zinc blende gallium phosphide (No. 216), Zn-for-Ga substitution next to a Zn-for-Ga substitution, charge -1, spin 1/2, about C2v symmetry, nucleus: P with 2 Ga at 2.32 Å and 2 Zn at 2.39 Å, with the most spin by r2SCAN on HSE06 geometries (remark: probably depends on the cell's size; the isotropic part lacks core polarization) -> isotropic ³¹P hyperfine coupling constant 64.7 MHz, anisotropic part of the ³¹P hyperfine tensor, (A∥ − a_iso)/2 70.3 MHz
ZB indium phosphide, S-for-P substitution next to a missing P atom, charge +1, spin 1/2, about C1 symmetry, nucleus: P with 4 In at 2.55 to 2.57 Å, 2.57 Å from the atom with the most spin by PBEsol on HSE06 geometries (remark: this charge is never the stable one; the isotropic part lacks core polarization; in a test radical the isotropic part was over 25% off the all-electron value) -> isotropic ³¹P hyperfine coupling constant 113 MHz, anisotropic part of the ³¹P hyperfine tensor, (A∥ − a_iso)/2 16.5 MHz